Simulation summary

RuAl (Pm-3m), randomly placed Ni atoms on Ru sites, 2.8 per 100 lattice sites, or 6% of the Ru sites / GGA-PBEsol / d$_{min}$(Ni–Ni) 2.99 Å / closest Ni···Ru contact 2.91 Å / closest Ni···Al contact 2.56 Å / d$_{min}$(Ru–Ru) 2.96 Å / closest Ru···Al contact 2.53 Å / d$_{min}$(Al–Al) 2.94 Å